Computed values

compound, space group, theory, remark, highest optical phonon frequency at Γ [cm^-1]
HfPtSe4, P2/m, PET-OMat-S+D3(BJ) (machine-learned potential), without LO-TO splitting, 224
Pb5C3Ge2, P3m1, SevenNet-l3i5 (machine-learned potential), without LO-TO splitting, 516